Calculated properties

We ran PBE0@PBE on WMo3Se8 (space group P-6m2) (+0.5% biaxial strain in the (0001) plane) and found that its theoretical band gap is 1.9 eV.
When TiPt2NiSi4 (space group Pm) (+2% uniaxial strain along [010]) is calculated with DFT (LDA), the theoretical band gap is 0.0 eV.
We ran HSE06@PBE on Na$_{2}$Zn$_{2}$CSe (space group P4mm) (+1.5% strain applied along the [110] axis) and found that its theoretical band gap is 1.2 eV.
When MgGeNAs (space group P3m1) is calculated with DFT (PBEsol), the theoretical band gap is 0.9 eV.
We ran HSE06@PBE on willemite-II Si$_{3}$N$_{4}$ and found that its theoretical band gap is 5.5 eV. In experiments on Si3N4 (amorphous), the band gap is 5.0 eV (approximate value).
We ran GLLB-SC on Ga$_{4}$Al$_{2}$SbPAs$_{4}$ (space group C2) (biaxially strained by -2% in the (001) plane) and found that its theoretical band gap is 1.2 eV.
We ran DFT (PBE) on Cr$_{2}$Fe$_{2}$Ni (space group Fmm2) and found that its theoretical band gap is 0.0 eV.
We ran DFT (PBEsol) on HfTiNbN$_{3}$ (space group P$\bar{3}$m1) (+1.5% strain applied along the [0001] axis) and found that its theoretical band gap is 0.0 eV.